Computed values

We ran DFT (PBEsol) on rocksalt VN in Fm-3m and found that its N(E) within ~0.2 eV of E_F is 0.838 states/eV per atom and its ⟨v_F⟩ is 4.364 10⁵ m/s. When NiAuCu2In2 in P-6m2 is calculated with DFT (PBE), the N(E) within ~0.2 eV of E_F is 0.328 states/eV per atom. We ran DFT-LDA on Co4Al3Fe in P4/mmm (+2% isotropic strain within the (100) plane) and found that its N(E) within ~0.2 eV of E_F is 0.393 states/eV per atom, its spin polarization ratio near the Fermi energy is 36.04 % and its highest spin magnetic moment among all atomic sites is 2.836 μB. When PtPd3Ni2Si3 in Amm2 (under uniaxial strain of -1% in the [001] direction) is calculated with DFT (PBEsol), the N(E) within ~0.2 eV of E_F is 0.216 states/eV per atom, the strain energy is 0.738 meV per atom and the uniaxial stress (tension positive) is -1.585 GPa. We ran DFT (PBEsol) on HfTiN2 in P-6m2 and found that its N(E) within ~0.2 eV of E_F is 0.273 states/eV per atom and its ⟨v_F⟩ is 4.230 10⁵ m/s. We ran rVV10 on WGeSi in I4mm and found that its N(E) within ~0.2 eV of E_F is 0.212 states/eV per atom and its ⟨v_F⟩ is 4.578 10⁵ m/s. When Mn3Fe2Ni in Pmm2 is calculated with DFT (PBE) (remark: doubtful), the N(E) within ~0.2 eV of E_F is 1.061 states/eV per atom, the spin polarization ratio near the Fermi energy is 24.97 % and the highest spin magnetic moment among all atomic sites is 1.807 μB. When SbGaAl2N4 in P-42m is calculated with SCAN, the N(E) within ~0.2 eV of E_F is 0.246 states/eV per atom.